Formula, Symmetry, Method, Nearest neighbours (Ru–In) [Å], Nearest neighbours (In–In) [Å], Nearest neighbours (Ca–In) [Å]
CaRuIn4, Cmcm, r2SCAN, 2.67, 3.02, 3.28